Calculated properties

Within r2SCAN+rVV10, the etch step (*O)3Si(CH3) + HF(g) + H2O(g) → (*O)3SiF + CH4(g) + H2O(g) (HF replacing CH3, with H2O as the proton's relay) on α-cristobalite SiO2(101) with a surface Si-CH3 density of 4.9 nm⁻² (computational cell spanning 1.63 nm² in the surface plane) is found to have a Si-F distance at the transition state (a bond that the reaction forms) of 1.75 Å, a O-H distance at the transition state (a bond that the reaction forms) of 0.99 Å, a C-H distance at the transition state (a bond that the reaction forms) of 1.45 Å, a scissile F–H bond length in the transition structure of 1.76 Å, a scissile O–H bond length in the transition structure of 1.19 Å and a scissile Si–C bond length in the transition structure of 2.03 Å.